r2SCAN predicts that monoclinic Sc$_{3}$ZrSn [P2$_{1}$/m] has an EFG V$_{zz}$ (Zr) of -3.91 ×10²¹ V/m², an asymmetry parameter of the electric field gradient at Zr of 0.09, an abs(C$_{Q}$) for Zr of 16.6 MHz, a Zr NQR frequency ν$_{NQR}$ (highest line) of 4.98 MHz, an EFG V$_{zz}$ (Sn) of -2.74 ×10²¹ V/m² and an asymmetry parameter of the electric field gradient at Sn of 0.19. r²SCAN+rVV10 gives UTe2Cl2 [C2/m] an EFG V$_{zz}$ (Cl) of 4.32 ×10²¹ V/m², an asymmetry parameter of the electric field gradient at Cl of 0.92, an abs(C$_{Q}$) for Cl of 8.53 MHz and a Cl NQR frequency ν$_{NQR}$ (highest line) of 4.84 MHz. r²SCAN+rVV10 predicts that tetragonal Pd$_{5}$AlI$_{2}$ [I4/mmm] has a ħω_p of 2.28 eV, a root-mean-square Fermi velocity of 3.42 ×10⁵ m/s, a figure of merit ρ$_{0λ}$ of 36.9 ×10⁻¹⁶ Ω m², a minimum plasma energy ħω_p of 1.32 eV, a Drude plasma energy (maximum over directions) of 2.64 eV and a best-axis ρλ of 28.9 ×10⁻¹⁶ Ω m². r²SCAN+rVV10 shifted to the HSE06 gap gives rhombohedral Na$_{2}$ScGaBr$_{6}$ [R3] a direct absorption onset at α = 1 μm⁻¹ of 3.50 eV, a computed absorption onset energy minus bandgap of 0.12 eV, a direct absorption onset at α = 10 μm⁻¹ of 3.52 eV, a direct-transition absorption coefficient α(589 nm) of 0.00 per μm and a limiting efficiency of a 0.5-micrometre-thick solar cell based on the direct absorption spectrum of 1.2 %. r²SCAN+rVV10 predicts that monoclinic Y$_{3}$RuBr$_{3}$ [P2$_{1}$/m] has a computed bandgap of 0.00 eV. r2SCAN predicts that tetragonal VCo$_{5}$Ga$_{4}$ [P4/mmm] has a d$_{NN}$(V–Co) of 2.46 Å and a d$_{NN}$(Co–Ga) of 2.48 Å. r2SCAN gives monoclinic TiNiPt$_{3}$ [C2/m] a Ti atomic magnetic moment μ(Ti) of -0.09 Bohr magnetons and a Ni atomic magnetic moment μ(Ni) of 0.68 Bohr magnetons. r2SCAN gives ErPtAl [Pnma] an interband imaginary permittivity ε″ at 3 eV of 12 and an interband imaginary permittivity ε″ at 5 eV of 6.7. r2SCAN gives Na4IrO5 [P-1] an energy above the convex hull of 0.0 meV atom⁻¹, a cohesive energy (E$_{coh}$) of 4.03 eV/atom, a crystallographic density D$_{x}$ of 5.13 g/cm3 and a ΔE$_{f}$ with SOC of -1.479 eV/atom. r2SCAN gives bcc Tb a density of states at the Fermi level of 2.19 per eV per atom. r2SCAN gives ScMo5 [Cmmm] a number of electrons in occupied 3d states per Sc atom of 1.9, a DOS-weighted average of E − E$_{F}$ over occupied Sc 3d states of -1.84 eV, a number of electrons in occupied 4d states per Mo atom of 5.2 and a DOS-weighted average of E − E$_{F}$ over occupied Mo 4d states of -2.29 eV. r2SCAN gives triclinic Y$_{6}$AgSi$_{2}$S$_{14}$ [P1] a valence-band separation E$_{v1}$ − E$_{v2}$ within the VBM spin channel of 0.01 eV.